{"formula": "Ga6Se7", "sg": "P2_1/m", "xc": "r2SCAN+rVV10", "atomic volume [Å^3/atom]": 22.7}